Relaxed structures from a DFT study of these cases:
- the etch step (*Ge)GeI3 + I(g) → *Ge• + GeI4(g) (I• breaking the last Ge-Ge back bond) on Ge(111), with one H on each top Ge atom
- the etch step I(g) → I (on its neighbour Ge), with the surface's Ge-Ge (the named bond) parted, which frees GeI3 (the first reaction of I• near the Ge-Ge back bond of (*Ge)GeI3) on Ge(111), with one H on each top Ge atom

They can include metastable forms and reference structures, such as a clean host or a free molecule. Learned potentials proposed many of the starting structures, and made any amorphous part.

A slab (Ge55H17I3), relaxed in r2SCAN+rVV10 with the first 27 atoms held:
75
Lattice="11.9997 0 0 -5.9999 10.3921 0 0 0 25" pbc="T T F"
H 0 0 6
H 4 0 6
H 8 0 6
H -2 3.464 6
H 2 3.464 6
H 6 3.464 6
H -4 6.928 6
H 0 6.928 6
H 4 6.928 6
Ge 0 0 7.541
Ge 4 0 7.541
Ge 8 0 7.541
Ge -2 3.464 7.541
Ge 2 3.464 7.541
Ge 6 3.464 7.541
Ge -4 6.928 7.541
Ge 0 6.928 7.541
Ge 4 6.928 7.541
Ge 0 2.309 8.358
Ge 4 2.309 8.358
Ge 8 2.309 8.358
Ge -2 5.773 8.358
Ge 2 5.773 8.358
Ge 6 5.773 8.358
Ge -4 9.237 8.358
Ge 0 9.237 8.358
Ge 4 9.237 8.358
Ge -0.003 2.311 10.793
Ge 4.002 2.316 10.786
Ge 8.007 2.311 10.793
Ge -1.998 5.766 10.793
Ge 2 5.771 10.803
Ge 6.003 5.771 10.803
Ge -4.005 9.232 10.786
Ge 0.009 9.232 10.786
Ge 4.002 9.238 10.804
Ge 2.005 1.151 11.573
Ge 6.001 1.151 11.573
Ge 10.003 1.153 11.627
Ge 0.003 4.616 11.626
Ge 4.003 4.623 11.634
Ge 8.004 4.616 11.627
Ge -1.997 8.083 11.573
Ge 2.01 8.077 11.633
Ge 5.997 8.077 11.634
Ge 2.012 1.147 13.991
Ge 5.994 1.147 13.991
Ge -1.996 8.091 13.991
Ge 10.004 1.15 14.072
Ge 0.005 4.616 14.071
Ge 4.005 4.589 14.095
Ge 8.006 4.615 14.072
Ge 1.98 8.093 14.095
Ge 6.028 8.092 14.095
Ge 0.031 0.023 14.834
Ge 7.979 0.025 14.833
Ge 1.995 3.424 14.833
Ge 6.019 3.424 14.834
Ge -3.956 6.931 14.834
Ge -0.033 6.933 14.833
Ge 4.004 6.925 14.846
Ge -1.995 10.389 14.792
Ge -1.992 3.459 14.852
H -1.993 10.388 16.332
H 0.12 0.072 16.365
H 7.894 0.073 16.364
H 1.997 3.323 16.364
H 6.021 3.321 16.365
H -1.99 3.458 16.393
H -3.866 6.979 16.364
H -0.117 6.981 16.364
Ge 4.007 6.923 17.334
I 1.984 5.756 18.359
I 6.03 5.754 18.357
I 4.007 9.258 18.358

A slab (Ge55H17I3), relaxed in r2SCAN+rVV10 with the first 27 atoms held:
75
Lattice="11.9997 0 0 -5.9999 10.3921 0 0 0 30" pbc="T T F"
H 0 0 6
H 4 0 6
H 8 0 6
H -2 3.464 6
H 2 3.464 6
H 6 3.464 6
H -4 6.928 6
H 0 6.928 6
H 4 6.928 6
Ge 0 0 7.541
Ge 4 0 7.541
Ge 8 0 7.541
Ge -2 3.464 7.541
Ge 2 3.464 7.541
Ge 6 3.464 7.541
Ge -4 6.928 7.541
Ge 0 6.928 7.541
Ge 4 6.928 7.541
Ge 0 2.309 8.358
Ge 4 2.309 8.358
Ge 8 2.309 8.358
Ge -2 5.773 8.358
Ge 2 5.773 8.358
Ge 6 5.773 8.358
Ge -4 9.237 8.358
Ge 0 9.237 8.358
Ge 4 9.237 8.358
Ge -0.003 2.311 10.793
Ge 4.002 2.316 10.787
Ge 8.007 2.311 10.793
Ge -1.998 5.766 10.793
Ge 2 5.771 10.803
Ge 6.003 5.771 10.803
Ge -4.005 9.232 10.787
Ge 0.009 9.232 10.787
Ge 4.002 9.238 10.803
Ge 2.005 1.152 11.573
Ge 6.001 1.152 11.573
Ge 10.003 1.153 11.626
Ge 0.003 4.616 11.626
Ge 4.003 4.623 11.633
Ge 8.004 4.616 11.626
Ge -1.997 8.083 11.573
Ge 2.01 8.077 11.632
Ge 5.998 8.077 11.633
Ge 2.013 1.147 13.992
Ge 5.995 1.147 13.991
Ge -1.996 8.091 13.991
Ge 10.005 1.15 14.071
Ge 0.005 4.616 14.071
Ge 4.006 4.588 14.095
Ge 8.006 4.615 14.072
Ge 1.979 8.094 14.094
Ge 6.029 8.092 14.095
Ge 0.032 0.024 14.834
Ge 7.979 0.025 14.832
Ge 1.995 3.424 14.833
Ge 6.019 3.424 14.834
Ge -3.956 6.931 14.833
Ge -0.033 6.933 14.833
Ge 4.005 6.925 14.843
Ge -1.995 10.389 14.792
Ge -1.992 3.459 14.852
H -1.993 10.388 16.332
H 0.12 0.073 16.365
H 7.895 0.074 16.364
H 1.997 3.323 16.364
H 6.022 3.321 16.365
H -1.99 3.458 16.393
H -3.865 6.979 16.364
H -0.117 6.981 16.364
Ge 4.008 6.924 17.331
I 1.985 5.757 18.355
I 6.031 5.755 18.354
I 4.009 9.259 18.355

A slab (Ge55H17I4, net moment 1 μB), relaxed in r2SCAN+rVV10 with the first 27 atoms held:
76
Lattice="11.9997 0 0 -5.9999 10.3921 0 0 0 30" pbc="T T F"
H 0 0 6
H 4 0 6
H 8 0 6
H -2 3.464 6
H 2 3.464 6
H 6 3.464 6
H -4 6.928 6
H 0 6.928 6
H 4 6.928 6
Ge 0 0 7.541
Ge 4 0 7.541
Ge 8 0 7.541
Ge -2 3.464 7.541
Ge 2 3.464 7.541
Ge 6 3.464 7.541
Ge -4 6.928 7.541
Ge 0 6.928 7.541
Ge 4 6.928 7.541
Ge 0 2.309 8.358
Ge 4 2.309 8.358
Ge 8 2.309 8.358
Ge -2 5.773 8.358
Ge 2 5.773 8.358
Ge 6 5.773 8.358
Ge -4 9.237 8.358
Ge 0 9.237 8.358
Ge 4 9.237 8.358
Ge 0 2.31 10.795
Ge 4.002 2.317 10.787
Ge 8.005 2.31 10.794
Ge -1.997 5.77 10.794
Ge 2.008 5.775 10.803
Ge 5.995 5.777 10.802
Ge -4.007 9.231 10.787
Ge 0.011 9.231 10.787
Ge 4.002 9.23 10.803
Ge 2.008 1.149 11.574
Ge 6 1.15 11.574
Ge 10.005 1.15 11.614
Ge 0.009 4.619 11.613
Ge 4.004 4.621 11.641
Ge 8.001 4.619 11.614
Ge -1.996 8.086 11.574
Ge 2.009 8.077 11.641
Ge 5.999 8.078 11.643
Ge 2.015 1.145 13.992
Ge 5.995 1.145 13.992
Ge -1.995 8.091 13.992
Ge 10.005 1.125 14.065
Ge 0.029 4.629 14.064
Ge 4.008 4.595 14.102
Ge 7.982 4.628 14.066
Ge 1.987 8.091 14.103
Ge 6.022 8.088 14.106
Ge -1.991 3.46 14.737
Ge 0.038 0.021 14.841
Ge 7.974 0.022 14.841
Ge 2.003 3.419 14.838
Ge 6.015 3.418 14.841
Ge -3.954 6.937 14.841
Ge -0.031 6.94 14.838
Ge -1.993 10.388 14.795
Ge 4.004 6.923 14.877
H -1.991 10.386 16.335
H 0.116 0.084 16.371
H 7.901 0.083 16.37
H 1.989 3.324 16.368
H 6.034 3.32 16.37
H -3.858 6.969 16.371
H -0.118 6.972 16.368
H 9.964 3.438 16.456
Ge 4.007 6.919 17.36
I 9.763 3.32 18.344
I 1.973 5.745 18.343
I 6.045 5.739 18.323
I 4.003 9.274 18.324

A slab (Ge55H17I4, net moment 1 μB), relaxed in r2SCAN+rVV10 with the first 27 atoms held:
76
Lattice="11.9997 0 0 -5.9999 10.3921 0 0 0 30" pbc="T T F"
H 0 0 6
H 4 0 6
H 8 0 6
H -2 3.464 6
H 2 3.464 6
H 6 3.464 6
H -4 6.928 6
H 0 6.928 6
H 4 6.928 6
Ge 0 0 7.541
Ge 4 0 7.541
Ge 8 0 7.541
Ge -2 3.464 7.541
Ge 2 3.464 7.541
Ge 6 3.464 7.541
Ge -4 6.928 7.541
Ge 0 6.928 7.541
Ge 4 6.928 7.541
Ge 0 2.309 8.358
Ge 4 2.309 8.358
Ge 8 2.309 8.358
Ge -2 5.773 8.358
Ge 2 5.773 8.358
Ge 6 5.773 8.358
Ge -4 9.237 8.358
Ge 0 9.237 8.358
Ge 4 9.237 8.358
Ge 0 2.31 10.795
Ge 4.003 2.317 10.787
Ge 8.006 2.31 10.795
Ge -1.997 5.769 10.795
Ge 2.009 5.776 10.804
Ge 5.996 5.776 10.804
Ge -4.005 9.232 10.788
Ge 0.011 9.232 10.788
Ge 4.003 9.23 10.803
Ge 10.005 1.149 11.615
Ge 2.009 1.15 11.575
Ge 6.001 1.15 11.575
Ge 0.007 4.618 11.617
Ge 4.005 4.621 11.642
Ge 8.002 4.618 11.618
Ge -1.995 8.085 11.575
Ge 2.01 8.077 11.643
Ge 6 8.078 11.642
Ge 2.016 1.147 13.993
Ge 5.996 1.147 13.994
Ge -1.993 8.092 13.994
Ge 10.007 1.129 14.067
Ge 0.028 4.628 14.069
Ge 4.007 4.597 14.104
Ge 7.986 4.629 14.071
Ge 1.988 8.092 14.106
Ge 6.023 8.09 14.104
Ge 0.04 0.023 14.84
Ge 7.977 0.025 14.841
Ge 2.002 3.42 14.841
Ge 6.014 3.421 14.842
Ge -1.991 3.461 14.752
Ge -3.954 6.94 14.842
Ge -0.031 6.94 14.842
Ge -1.992 10.389 14.796
Ge 4.007 6.925 14.878
H -1.99 10.388 16.336
H 0.119 0.084 16.37
H 7.903 0.087 16.371
H 1.99 3.322 16.371
H 6.031 3.322 16.372
H -3.861 6.975 16.372
H -0.12 6.974 16.372
H -1.981 3.444 16.481
Ge 4.012 6.923 17.361
I 1.975 5.746 18.332
I 6.048 5.747 18.336
I 4.014 9.277 18.328
I -1.934 3.379 18.373

A slab (Ge55H17I4, net moment 1 μB), relaxed in r2SCAN+rVV10 with the first 27 atoms held:
76
Lattice="11.9997 0 0 -5.9999 10.3921 0 0 0 30" pbc="T T F"
H 0 0 6
H 4 0 6
H 8 0 6
H -2 3.464 6
H 2 3.464 6
H 6 3.464 6
H -4 6.928 6
H 0 6.928 6
H 4 6.928 6
Ge 0 0 7.541
Ge 4 0 7.541
Ge 8 0 7.541
Ge -2 3.464 7.541
Ge 2 3.464 7.541
Ge 6 3.464 7.541
Ge -4 6.928 7.541
Ge 0 6.928 7.541
Ge 4 6.928 7.541
Ge 0 2.309 8.358
Ge 4 2.309 8.358
Ge 8 2.309 8.358
Ge -2 5.773 8.358
Ge 2 5.773 8.358
Ge 6 5.773 8.358
Ge -4 9.237 8.358
Ge 0 9.237 8.358
Ge 4 9.237 8.358
Ge -0.001 2.31 10.795
Ge 4.001 2.318 10.787
Ge 8.004 2.31 10.795
Ge -1.998 5.769 10.794
Ge 2.008 5.775 10.802
Ge 5.994 5.776 10.803
Ge -4.006 9.232 10.787
Ge 0.01 9.232 10.787
Ge 4.002 9.231 10.802
Ge 2.008 1.15 11.574
Ge 5.999 1.15 11.575
Ge 10.003 1.15 11.617
Ge 0.006 4.619 11.614
Ge 4.003 4.622 11.642
Ge 8 4.619 11.615
Ge -1.996 8.085 11.574
Ge 2.009 8.078 11.641
Ge 5.999 8.079 11.64
Ge 2.014 1.147 13.992
Ge 5.994 1.147 13.993
Ge -1.996 8.091 13.992
Ge 10.005 1.125 14.07
Ge 0.025 4.628 14.065
Ge 4.005 4.597 14.105
Ge 7.983 4.628 14.066
Ge 1.984 8.089 14.103
Ge 6.023 8.088 14.102
Ge -1.994 3.459 14.748
Ge 0.04 0.02 14.84
Ge 7.972 0.021 14.84
Ge 1.999 3.421 14.84
Ge 6.014 3.421 14.841
Ge -3.954 6.938 14.841
Ge -0.034 6.938 14.84
Ge -1.995 10.389 14.795
Ge 4.005 6.927 14.876
H -1.992 10.387 16.334
H 0.119 0.077 16.369
H 7.897 0.079 16.37
H 1.984 3.322 16.37
H 6.033 3.322 16.37
H -3.86 6.97 16.37
H -0.125 6.971 16.37
H -1.992 3.51 16.478
Ge 4.009 6.926 17.359
I 1.968 5.752 18.32
I 6.05 5.752 18.322
I 4.009 9.276 18.337
I -1.97 3.722 18.358

A slab (Ge55H17I4, net moment 1 μB), relaxed in r2SCAN+rVV10 with the first 27 atoms held:
76
Lattice="11.9997 0 0 -5.9999 10.3921 0 0 0 30" pbc="T T F"
H 0 0 6
H 4 0 6
H 8 0 6
H -2 3.464 6
H 2 3.464 6
H 6 3.464 6
H -4 6.928 6
H 0 6.928 6
H 4 6.928 6
Ge 0 0 7.541
Ge 4 0 7.541
Ge 8 0 7.541
Ge -2 3.464 7.541
Ge 2 3.464 7.541
Ge 6 3.464 7.541
Ge -4 6.928 7.541
Ge 0 6.928 7.541
Ge 4 6.928 7.541
Ge 0 2.309 8.358
Ge 4 2.309 8.358
Ge 8 2.309 8.358
Ge -2 5.773 8.358
Ge 2 5.773 8.358
Ge 6 5.773 8.358
Ge -4 9.237 8.358
Ge 0 9.237 8.358
Ge 4 9.237 8.358
Ge -0.001 2.31 10.795
Ge 4.002 2.318 10.787
Ge 8.004 2.311 10.795
Ge -1.998 5.77 10.794
Ge 2.007 5.777 10.803
Ge 5.995 5.777 10.803
Ge -4.006 9.232 10.787
Ge 0.01 9.232 10.787
Ge 4.001 9.231 10.804
Ge 2.007 1.151 11.575
Ge 5.999 1.151 11.575
Ge 10.004 1.151 11.617
Ge 0.006 4.618 11.615
Ge 4.003 4.623 11.642
Ge 8 4.619 11.617
Ge -1.997 8.086 11.575
Ge 2.009 8.078 11.642
Ge 5.999 8.079 11.642
Ge 2.014 1.148 13.993
Ge 5.994 1.148 13.993
Ge -1.996 8.093 13.992
Ge 10.004 1.127 14.071
Ge 0.025 4.629 14.067
Ge 4.005 4.598 14.105
Ge 7.984 4.629 14.068
Ge 1.984 8.091 14.104
Ge 6.022 8.09 14.104
Ge 0.039 0.022 14.841
Ge 7.972 0.023 14.841
Ge 1.999 3.422 14.84
Ge 6.013 3.422 14.841
Ge -1.994 3.461 14.753
Ge -3.955 6.939 14.842
Ge -0.034 6.94 14.84
Ge -1.995 10.39 14.795
Ge 4.004 6.928 14.877
H -1.993 10.388 16.335
H 0.118 0.08 16.371
H 7.898 0.082 16.371
H 1.985 3.323 16.37
H 6.031 3.323 16.371
H -3.86 6.974 16.371
H -0.125 6.973 16.37
H -1.993 3.498 16.479
Ge 4.009 6.925 17.36
I 1.968 5.752 18.325
I 6.049 5.752 18.326
I 4.009 9.276 18.338
I -1.982 3.644 18.369

A slab (Ge55H17I4, net moment 1 μB), relaxed in r2SCAN+rVV10 with the first 27 atoms held:
76
Lattice="11.9997 0 0 -5.9999 10.3921 0 0 0 30" pbc="T T F"
H 0 0 6
H 4 0 6
H 8 0 6
H -2 3.464 6
H 2 3.464 6
H 6 3.464 6
H -4 6.928 6
H 0 6.928 6
H 4 6.928 6
Ge 0 0 7.541
Ge 4 0 7.541
Ge 8 0 7.541
Ge -2 3.464 7.541
Ge 2 3.464 7.541
Ge 6 3.464 7.541
Ge -4 6.928 7.541
Ge 0 6.928 7.541
Ge 4 6.928 7.541
Ge 0 2.309 8.358
Ge 4 2.309 8.358
Ge 8 2.309 8.358
Ge -2 5.773 8.358
Ge 2 5.773 8.358
Ge 6 5.773 8.358
Ge -4 9.237 8.358
Ge 0 9.237 8.358
Ge 4 9.237 8.358
Ge -0.002 2.311 10.794
Ge 4.007 2.312 10.789
Ge 8.006 2.308 10.793
Ge -1.993 5.771 10.787
Ge 2.003 5.768 10.803
Ge 6.002 5.772 10.803
Ge -4.009 9.237 10.788
Ge 0.003 9.231 10.788
Ge 3.998 9.239 10.803
Ge 6.004 1.146 11.585
Ge 2.007 1.156 11.581
Ge 10.003 1.154 11.626
Ge 0.003 4.617 11.622
Ge 4.005 4.619 11.636
Ge 8.011 4.62 11.604
Ge -2.006 8.084 11.576
Ge 2.006 8.075 11.63
Ge 5.993 8.078 11.634
Ge 6 1.14 14.008
Ge 2.018 1.156 14.003
Ge 8.016 4.618 14.038
Ge -2.012 8.099 13.996
Ge 10.004 1.153 14.071
Ge 0.008 4.617 14.065
Ge 4.013 4.572 14.101
Ge 1.968 8.094 14.092
Ge 6.024 8.099 14.099
Ge 0.033 0.033 14.834
Ge 4.003 0 14.811
Ge 7.989 0.019 14.848
Ge 6.048 3.427 14.813
Ge -1.992 3.464 14.843
Ge -3.97 6.922 14.833
Ge -0.05 6.934 14.822
Ge 3.997 6.915 14.821
Ge 1.992 3.433 14.851
H 6.111 3.331 16.336
H -1.999 10.374 16.349
H 0.126 0.09 16.364
H 7.928 0.052 16.382
H 1.984 3.354 16.382
H -2.004 3.472 16.384
H -3.908 6.94 16.371
H -0.146 6.988 16.351
Ge 3.924 6.908 17.317
I 5.851 5.517 18.406
I 1.844 5.904 18.356
I 4.205 9.191 18.403
I 4.486 2.573 18.675
